Computed values

spurrite (Ca₅Si₂O₈(CO₃)), Li atom occupying a Ca lattice site, 4e site at (0.33, 0.01, 0.13), most favorable growth conditions for the defect | r2SCAN with HSE06 band edges (remark: further charges may be stable) | energy of formation for net charge 0 with the electron chemical potential at the VBM: 1.69 eV | energy of formation for net charge -1 with the electron chemical potential at the VBM: 2.84 eV